Calculated properties

WGe [P2₁3], -4.5% uniaxial strain along [111] by r²SCAN → density of states within about 0.2 eV of the Fermi energy 0.577 states/eV per atom, total energy per atom referenced to zero strain 33.57 meV/atom, tension-positive uniaxial stress -15.42 GPa